Computed values

PbSc2ZrO6 (I-42m) / PBEsol / computed minimum direct band gap: 2.705 eV
GeSn₅ (P3m1, no. 156), -3% strain applied along the [0001] axis / PET-OMAD-S (machine-learned potential) / ΔE vs. the undeformed cell: 5.612 meV per atom / uniaxial stress (+ tensile, − compressive): -1.767 GPa
monoclinic CsH₂PO₄ (P2₁/m, no. 11), under +2.25% shear between [001] and [010] / PBEsol / average nearest-neighbor distance ⟨dNN⟩: 1.470 angstrom / d_min(P–first shell): 1.517 angstrom / largest P–ligand distance in the first coordination shell: 1.575 angstrom
BAs (P6₃/mmc, no. 194) / GFN1-xTB (tight binding) / wavenumber of the lowest-lying optical phonon at the Brillouin zone centre (negative if imaginary): -205.1 cm⁻¹
NbReB₄ (P-6m2, no. 187) / LDA / enthalpy of formation: -0.40 eV per atom
Ni6BSi2 (P-62m), +1.5% shear strain between [1-100] and [11-20] / PBE / average nearest-neighbor distance ⟨dNN⟩: 2.230 angstrom / d_min(Ni–first shell): 2.070 angstrom / largest Ni–ligand distance in the first coordination shell: 2.861 angstrom
Zr₂TiO₆ (P-3m1, no. 164) / PET-MAD-S 1.6+D3(BJ) (machine-learned potential) / mean atomic volume: 10.3 Å³/atom
TiSiO₄ (I4₁md, no. 109), 6 GPa / PBE / dilatation ΔV/V: -2.481 %